Simulation summary

compound & system & functional & remark & result \\
\hline
Hf₀.₅Zr₀.₅O₂:Gd,Si (P21/c monoclinic), Gd on 6.25% and Si on 3.12% of cation sites, compensating vacancies on 1.56% of O sites & stress-free, one quasi-random Zr15Hf14Gd2SiO63 cell & r2SCAN+rVV10 & - & effective coordination number (ECN) of Si 3.9; average bond length of Si 1.670 angstrom; effective coordination number (ECN) of O 3.2; average bond length of O 2.105 angstrom \\
tetragonal polymorph of ZrO₂ (P42/nmc) with silicon replacing 6.25% of the host cations & clamped to the polar phase's (111) plane at 0% biaxial strain, in its own lowest orientation, one quasi-random Zr30Si2O64 cell & r2SCAN+rVV10 & - & effective coordination number (ECN) of Si 4.0; average bond length of Si 1.678 angstrom; effective coordination number (ECN) of Zr 6.3; average bond length of Zr 2.136 angstrom; effective coordination number (ECN) of O 2.9; average bond length of O 2.077 angstrom \\
polar orthorhombic (Pca21) HfO2 with Si on 9.38% of the cation sites & stress-free, one quasi-random Hf29Si3O64 cell & r2SCAN+rVV10 & the polar phase is strongly distorted & effective coordination number (ECN) of Si 5.4; average bond length of Si 1.794 angstrom; effective coordination number (ECN) of Hf 6.2; average bond length of Hf 2.108 angstrom; effective coordination number (ECN) of O 2.9; average bond length of O 2.055 angstrom \\
superlattice built from repeated rutile TiO₂/SiO₂ (001) bilayers & 1 and 1 cation planes in turn, stress-free, space group Cmmm & r2SCAN+rVV10 & not checked against measurements & ECN of Si 6; largest Si displacement magnitude u_max from ideal positions 0.00 angstrom; largest O displacement magnitude u_max from ideal positions 0.10 angstrom \\
Si-doped rutile TiO₂ (1 Si replacing Ti in 8 formula units) & (101) film clamped to the lattice of MoO2, space group P1 & r2SCAN+rVV10 & not checked against measurements & ECN of Si 5; largest Si displacement magnitude u_max from ideal positions 0.33 angstrom; largest O displacement magnitude u_max from ideal positions 0.27 angstrom \\
antipolar Pbca-HfO₂ with 6.25% of the host cations replaced by silicon & clamped to the polar phase's (001) plane at +1% biaxial strain, in its own lowest orientation, one quasi-random Hf30Si2O64 cell & r2SCAN+rVV10 & - & effective coordination number (ECN) of Si 4.3; average bond length of Si 1.726 angstrom; effective coordination number (ECN) of Hf 6.7; average bond length of Hf 2.138 angstrom; effective coordination number (ECN) of O 3.1; average bond length of O 2.087 angstrom \\
B1-phase Al₀.₇₅Sc₀.₂₅N with Zn occupying 8.33% and Si occupying 8.33% of cation sites & stress-free, one quasi-random Al28Sc12Si4Zn4N48 cell & r2SCAN+rVV10 & - & effective coordination number (ECN) of Si 5.8; average bond length of Si 1.963 angstrom; effective coordination number (ECN) of N 5.6; average bond length of N 2.066 angstrom \\
monoclinic P21/c HfO₂ co-doped with Si (3.12%) and Sn (3.12%) on the cation sublattice & stress-free, one quasi-random Hf30SiSnO64 cell & r2SCAN+rVV10 & - & effective coordination number (ECN) of Si 4.9; average bond length of Si 1.791 angstrom; effective coordination number (ECN) of Hf 6.6; average bond length of Hf 2.119 angstrom; effective coordination number (ECN) of Sn 6.2; average bond length of Sn 2.091 angstrom \\
tetragonal (P42/nmc) Hf0.5Zr0.5O2 with Si on 3.12% of the cation sites and uncompensated vacancies on 3.12% of the O sites & stress-free, one quasi-random Zr16Hf15SiO62 cell & r2SCAN+rVV10 & - & effective coordination number (ECN) of Si 4.0; average bond length of Si 1.673 angstrom; effective coordination number (ECN) of Hf 6.5; average bond length of Hf 2.131 angstrom; effective coordination number (ECN) of Zr 6.4; average bond length of Zr 2.153 angstrom \\
antipolar orthorhombic (Pbca) ZrO2 with Si on 3.12% of the cation sites & stress-free, one quasi-random Zr31SiO64 cell & r2SCAN+rVV10 & - & effective coordination number (ECN) of Si 4.7; average bond length of Si 1.767 angstrom; effective coordination number (ECN) of Zr 6.8; average bond length of Zr 2.147 angstrom; effective coordination number (ECN) of O 3.3; average bond length of O 2.122 angstrom \\
tetragonal (P42/nmc) Hf0.5Zr0.5O2 with Si on 6.25% of the cation sites & stress-free, one quasi-random Hf15Zr15Si2O64 cell & r2SCAN+rVV10 & the tetragonal cell is distorted, and is tetragonal only on average & effective coordination number (ECN) of Si 4.0; average bond length of Si 1.674 angstrom; effective coordination number (ECN) of Hf 6.4; average bond length of Hf 2.126 angstrom; effective coordination number (ECN) of Zr 6.5; average bond length of Zr 2.137 angstrom \\
Si-doped rutile TiO₂ (1 Si replacing Ti in 8 formula units) & (110) film clamped to the lattice of IrO2, space group Cm & r2SCAN+rVV10 & not checked against measurements; for one orientation of the dopants & ECN of Si 4.8; largest Si displacement magnitude u_max from ideal positions 0.36 angstrom; largest O displacement magnitude u_max from ideal positions 0.31 angstrom \\
monoclinic HfO₂ (P21/c) alloyed with Si at 6.25% of the metal sites & stress-free, one quasi-random Hf30Si2O64 cell & r2SCAN+rVV10 & - & effective coordination number (ECN) of Si 4.4; average bond length of Si 1.724 angstrom; effective coordination number (ECN) of Hf 6.5; average bond length of Hf 2.115 angstrom; effective coordination number (ECN) of O 3.1; average bond length of O 2.072 angstrom \\
tetragonal polymorph of Hf₀.₅Zr₀.₅O₂ (P42/nmc) with silicon replacing 6.25% of the host cations & clamped to the polar phase's (001) plane at -2% biaxial strain, in its own lowest orientation, one quasi-random Hf15Zr15Si2O64 cell & r2SCAN+rVV10 & the tetragonal cell is distorted, and is tetragonal only on average & effective coordination number (ECN) of Si 4.0; average bond length of Si 1.665 angstrom; effective coordination number (ECN) of Hf 6.3; average bond length of Hf 2.113 angstrom; effective coordination number (ECN) of Zr 6.6; average bond length of Zr 2.141 angstrom \\
tetragonal (P42/nmc) HfO₂ doped with 12.5 cation% Si clustered on neighboring cation sites & stress-free, Hf28Si4O64 cell & r2SCAN+rVV10 & the tetragonal cell is distorted, and is tetragonal only on average & effective coordination number (ECN) of Si 4.6; average bond length of Si 1.710 angstrom; effective coordination number (ECN) of Hf 6.6; average bond length of Hf 2.127 angstrom; effective coordination number (ECN) of O 2.9; average bond length of O 2.028 angstrom \\